{"formula": "Al2 Cu1 Ti1", "sg": "#123", "xc": "r2SCAN", "elastic shear modulus [GPa]": 83, "Young's modulus of elasticity [GPa]": 205}
{"formula": "Al2 Mo1 O6", "sg": "#136", "xc": "r²SCAN+U", "elastic shear modulus [GPa]": 137, "Young's modulus of elasticity [GPa]": 344}
{"formula": "Ce1 In6 Zr1", "sg": "#123", "xc": "PBEsol", "elastic shear modulus [GPa]": 36, "Young's modulus of elasticity [GPa]": 93}
{"formula": "As1 Ga1 Sr1", "sg": "#62", "xc": "r2SCAN", "elastic shear modulus [GPa]": 16, "Young's modulus of elasticity [GPa]": 43}
{"formula": "NdSbSe", "sg": "P4/nmm", "xc": "r²SCAN+rVV10", "elastic shear modulus [GPa]": 38, "Young's modulus of elasticity [GPa]": 97}
{"formula": "Fe5Ni6Ga", "sg": "Immm", "xc": "r2SCAN", "elastic shear modulus [GPa]": 80, "Young's modulus of elasticity [GPa]": 209}
{"formula": "CuGaTeS", "sg": "Cc", "xc": "r²SCAN+rVV10", "elastic shear modulus [GPa]": 33, "Young's modulus of elasticity [GPa]": 86}
{"formula": "O5 Si1 V2", "sg": "#70", "xc": "r²SCAN+U", "elastic shear modulus [GPa]": 73, "Young's modulus of elasticity [GPa]": 195}
{"formula": "Bi1 Ce1 Pt1", "sg": "#216", "xc": "r2SCAN", "elastic shear modulus [GPa]": 37, "Young's modulus of elasticity [GPa]": 97}
{"formula": "N1 Ni2 Si2 Sr1", "sg": "#139", "xc": "r2SCAN", "elastic shear modulus [GPa]": 62, "Young's modulus of elasticity [GPa]": 161}
{"formula": "Pt5SnSi", "sg": "P4/mmm", "xc": "r2SCAN", "elastic shear modulus [GPa]": 78, "Young's modulus of elasticity [GPa]": 208}
{"formula": "Nb1 Te2", "sg": "#194", "xc": "r²SCAN+D4", "elastic shear modulus [GPa]": 20, "Young's modulus of elasticity [GPa]": 48}